r2SCAN+rVV10 run on F-covered amorphous HfO₂ (6.7 F atoms/nm²), top Hf atom (originally bonded to 5 F and 1 O) carrying 4 CH3 (the surface has 4 F fewer), 1.19 nm² surface cell (remark: a state may be metastable; one patch of a glass that a learned potential made; the surface is metastable, as it has a lower form) finished: Bader charge of the Hf atom = 2.48 e, combined Bader charge of the ligands = -2.29 e, outward displacement of the Hf atom = -0.09 angstrom, length of the shortest bond between Hf and a surface atom = 1.97 angstrom, residual coordination number of the Hf atom to the surface = 3
optB88-vdW//r2SCAN+rVV10 run on bare TiN(100) surface, MoO2Cl2 adsorbed on a full inhibitor layer of 3-hexyne (bound by hexyne → C6H9* + ½ H2; 2.8 per nm²), less one molecule per cell,, 1.78 nm² supercell (remark: not checked against measurements; its electronic state is in doubt) finished: adsorption energy of the intact molecule, negative when bound = -3.80 eV
r²SCAN run on carbon (Fd3̄m), hydrostatic tensile loading finished: C–C distance for the most elongated neighbor pair under 10% average linear strain = 1.695 angstrom, C–C distance for the most elongated neighbor pair under 12% average linear strain = 1.726 angstrom, C–C distance for the most elongated neighbor pair under 14% average linear strain = 1.757 angstrom, C–C distance for the most elongated neighbor pair under 16% average linear strain = 1.787 angstrom, C–C distance for the most elongated neighbor pair under 18% average linear strain = 1.818 angstrom, C–C distance for the most elongated neighbor pair under 20% average linear strain = 1.849 angstrom
r2SCAN+rVV10 run on hydroxylated α-Al2O3(0001), with 15.3 bridging OH per nm², band of the O-H stretch of weakly hydrogen-bonded OH bonded to two Al (one mode per cell) at the reacting site before the step O-HfCl3* + H2O → O-HfCl2(OH)* + HCl (earlier: HfCl4 binds at O-H and loses Cl as HCl), 1.4 nm² cell (remark: such values missed their lab check in r2SCAN+rVV10; rough for a hydrogen-bonded group) finished: band position with Morse anharmonic correction = 3538 cm⁻¹
ωB97M-V//ωB97X-D3(BJ) run on gas-phase dissociation Al(acac)2⁺ → Al(acac)⁺ + acac, acac: acetylacetonato (remark: not checked against measurements) finished: D(0 K) = 7.03 eV
ωB97M-V//ωB97X-D3(BJ) run on gaseous RhCl2Br, name: bromodichlororhodium (remark: a ground state's spin is unsure) finished: Rh-centred 4d character of the orbital holding the additional electron in the structurally relaxed anion = 71 %, Br-centred 4p character of the orbital holding the additional electron in the structurally relaxed anion = 17 %, Cl-centred 3p character of the orbital holding the additional electron in the structurally relaxed anion = 11 %, root-mean-square (RMS) radius of the orbital occupied by the extra electron in the geometry-optimized anion = 1.6 angstrom
RPBE//rev-vdW-DF2 run on reaction Ni(iPr-amd)2* → Ni(CH3CH(CH3)NC(CH2)NCH(CH3)CH3)(iPr-amd)* + H* on Ni/Si-terminated NiSi(111) precovered with 2.6 H per nm², 1.54 nm² cell, iPr-amd: N,N'-diisopropylacetamidinate (remark: the layer rearranges into a higher form than its reference, and a lower one may exist; it binds differently on the clean surface) finished: TS energy shift, covered minus clean surface, gas-referenced = 0.47 eV
r2SCAN+rVV10 run on otherwise H-covered Ge(110), band of the Si-H stretch of SiH2 bonded to Ge and Si (2 modes per cell) at the reacting site after the step Si2H6(g) → Si2H5* + H* (at two bonded surface atoms (bare Ge and bare Ge)), 1.4 nm² cell (remark: the product may have lower forms) finished: lowest harmonic frequency in the band = 2162 cm⁻¹, harmonic wavenumber of the highest mode in the band = 2185 cm⁻¹
ωB97M-V//r2SCAN+rVV10 with a CCSD(T) cluster correction run on otherwise H-covered Si(001)-2×1, reaction SiH2Cl* + H* → SiH2* + HCl(g) (elimination from an adsorbed fragment; the group's Cl leaves with the other site's H, and its Si atom bonds to that site) at neighbouring atoms of two dimers in one row (Ge-SiH2Cl and Ge-H), 2.36 nm² cell (remark: not checked against measurements) finished: reaction energy to the separated products = 1.91 eV, pre-desorption reaction energy (to adsorbed products) = 1.71 eV, energy of desorption of the gaseous product = 0.20 eV
TASK on r2SCAN geometries run on GaAs (space group F-43m) doped with 6.9×10²⁰ cm⁻³ C occupying 3.12% of the Ga sublattice, regularly spaced neutral dopants, constrained to the pristine r2SCAN cell, no SO coupling (remark: not checked against measurements) finished: VBM energy of the doped crystal relative to the pristine VBM, after alignment at the host cores = -0.018 eV, remaining spectral weight at the top of the valence band = 97 %, C character at the top of the valence band = 0.5 %
ωB97M-V/SMD//B3LYP-D4 with no outer waters run on [Pb(NH₃)₂(OH)(H₂O)]+ in water, distorted seesaw, singlet finished: E(HOMO) = -9.541 eV, LUMO level (possibly a diffuse orbital) = 0.708 eV, solvation free energy (continuum model) = -313.1 kJ mol⁻¹, dipole moment relative to the centre of mass = 5.21 D
r²SCAN run on a-InGaZnO (In:Ga:Zn = 2:1:3), Ga atom (with a share of the trapped electrons; neighbours O at 1.83, 1.89 and 1.95 Å; nearest metal In at 2.63 Å; 2.14 Å from the defect) at an O vacancy holding one H (charge -1; as H on metal; the missing O was bonded to 2 In, 1 Ga and 1 Zn; nearest metals In at 2.1 Å, Zn at 2.1 Å, Ga at 2.1 Å, In at 2.2 Å and Zn at 3.3 Å) (remark: such values missed their lab check; a learned potential made the glass; metals trap two of the electrons, and in HSE06 such forms are almost never as stable as charge +1; includes a lasting rearrangement of the glass; the sign means little, as η is near 1) finished: gallium-71 quadrupolar coupling C_Q = 19.5 MHz, η_Q = 0.88
r2SCAN+rVV10//rev-vdW-DF2 run on solid Ti(C13H15)(C7H7) (C13H15 has SMILES CC(C)(C)[c-]1ccc2ccccc21, C7H7 has SMILES C1=CC=C[CH-]C=C1), molecular solid, space group: P21/c, formula units per primitive cell: 4, packing: hypothetical, from the Zr analog (remark: the same calculation in rev-vdW-DF2 missed its lab check on differences between like compounds) finished: electronic energy change on sublimation (no vibrational terms) = 135.0 kJ mol⁻¹, sublimation enthalpy at 298 K from the static energy with a −2RT correction = 130.0 kJ mol⁻¹
transition-state theory on rev-vdW-DF2//r2SCAN+rVV10 run on amorphous SiO₂ with 4.1 OH/nm², reaction OH* + toluidine → C7H8N* + H2O (toluidine = p-toluidine), 1.45 nm² surface unit cell, gas-phase pressure of 10 Pa (remark: this method missed its lab check on sticking probabilities; one patch of a glass that a learned potential made; the slab has a lower form) finished: Arrhenius activation energy of the reaction from the adsorbed state at 250 °C = 1.57 eV, decadic logarithm of the rate coefficient in s⁻¹ for reaction out of the adsorbed state at 250 °C = -3.0, log10 of the reverse rate constant in s⁻¹ at 250 °C = 2.6, log10 of the reaction probability per impingement at T = 250 °C = -12.0
r2SCAN+rVV10 run on bare Ru(0001), tetrakis(ethylmethylamido)hafnium adsorbed on a full inhibitor layer of acetic acid (bound by AcOH → C2H3O2* + ½ H2; 7.6 per nm²), less one molecule per cell,, 1.57 nm² cell finished: shortest H···H distance between the molecule and an inhibitor = 2.20 angstrom, Hf height of the precursor above the pristine layer's top heavy atom = 3.9 angstrom, net charge of the adsorbed molecule by Bader charge analysis = 0.01 e
LAK on r2SCAN geometries run on a-InGaZnO (In:Ga:Zn = 1:1:4), O atom (bonded to 1 In and 3 Zn; 2.91 Å from the defect) at interstitial H (charge +1; as a hydroxyl; nearest metals Ga at 2.5 Å, Zn at 2.5 Å, Zn at 2.5 Å, Zn at 2.6 Å and Zn at 2.9 Å) (remark: such values missed their lab check; a learned potential made the glass) finished: ¹⁷O NMR quadrupolar coupling parameter C_Q = 1.50 MHz
r²SCAN run on monoclinic ZrO2 (P21/c), F on O's site next to a vacancy of O, in its lowest form at each charge (remark: not checked against measurements) finished: V_rel (q = 0) = 0.2 Å³
PBE0-D3(BJ)//ωB97X-D3(BJ) run on gas-phase ion-pair formation e⁻ + As(OEt)2 → As(OEt)⁻ + OEt⁺ (rearranged) + e⁻ (remark: not checked against measurements) finished: thermochemical onset at 0 K = 8.42 eV
LAK on r2SCAN geometries run on a-InGaZnO (In:Ga:Zn = 5:1:6), Zn atom (bonded to 4 O; 3.87 Å from the defect) at an O vacancy (charge 0; the missing O was bonded to 3 In and 1 Zn; nearest metals In at 1.5 Å, Zn at 1.8 Å, In at 2.3 Å, In at 2.9 Å and Zn at 3.3 Å) (remark: such values missed their lab check; a learned potential made the glass) finished: C_Q(⁶⁷Zn) = -13.0 MHz
r2SCAN+rVV10 run on Si₂N₂O (amorphous, surface groups per nm²: 1.7 NH₂, 3.4 OH, 3.4 NH), etch step (*NH)2(*O)Si(OH) + HCl(g) → (*NH)(*O)SiCl(OH) + *NH2 (HCl breaking the Si-N back bond), fourfold-coordinated Si, initially 1.62/1.66 Å from its O neighbors and 1.70/1.73 Å from its N neighbors, 1.73 Å bond dissociates, 1.18 nm² simulation cell (remark: this method missed its lab check on barriers; a higher saddle may lie on the way; a proton is already shared or passed in the adsorbed state; its edge-sharing tetrahedra may be unusually reactive; one patch of a glass that a learned potential made; one site of one small amorphous model; the saddle covers only a later part of the step; the surface is metastable, as it has a lower form) finished: E(TS) − E(adsorbed reactants) = 0.89 eV
r2SCAN+rVV10//rev-vdW-DF2 run on CH₃CH(CH₃)N* + O* -> CH₃C(CH₃)N* + OH* on Cu (111) (remark: the same calculation in rev-vdW-DF2 missed its lab check) finished: activation barrier with respect to the separately adsorbed reactants = 0.98 eV
HSE06 on r2SCAN geometries run on a-InGaZnO (In:Ga:Zn = 3:1:1), O atom (bonded to 3 In and 1 Zn at 2.07 to 2.20 Å), sample 2, generated by quenching, no defect introduced (remark: such values missed their lab check; a learned potential made the glass) finished: ¹⁷O NMR quadrupolar coupling parameter C_Q = 2.60 MHz
r²SCAN run on molybdenum (Im3̄m), F diffusing interstitially, rate-limiting transition state for 3D diffusion, F adjacent to 5 Mo finished: lower vibrational energy ħω of F perpendicular to the migration path (host atoms fixed) = 51 meV, higher F vibrational frequency ħω normal to the jump path in a rigid host lattice = 80 meV
rev-vdW-DF2 run on one Ge atom filling a single Al vacancy 2.2 Å beneath the Al/Ir-terminated (110) facet of IrAl (remark: this method missed its lab check on pure metals) finished: substitutional formation energy E_form (Ge supplied by solid germanium, Al removed to solid aluminum) = 1.71 eV, segregation energy E_seg with respect to the same type of site at a depth of 4.4 Å (negative if this site is favoured) = -0.39 eV